W2MoN3 [P-6m2], -1% biaxial strain in the (0001) plane / GGA-PBEsol / average volume per atom 9.9 Å³/atom